{"compound": "rutile TiO₂", "space_group": "P4₂/mnm, no. 136", "system": "Tc substitutional on Ti (Tc_Ti), charge 0, spin 3/2, about D2h symmetry, nucleus: Ti with 6 O at 1.92 to 1.99 Å, 3.57 Å from the atom with the most spin, mean of 4 alike", "method": "r2SCAN on HSE06 geometries", "net spin on the atom (in its Voronoi cell) [electrons]": 0.022}